DFT results

compound  system  method  remark  stable charge state q at EF = EV (4H-SiC) [e]  stable charge state for EF at the 4H-SiC conduction band minimum [e]
interstitial H near the interface of SiO2 on the polar faces of 4H-SiC (model 3)  2.3 Å into the 4H-SiC from interface 2, the C face, (000-1), of 4H-SiC against SiO2, bonded to 1 C at charge +1, bonded to 3 Si at charge -1  HSE  one site in one model; shallow levels aren't counted; its depth differs with its charge  1  -1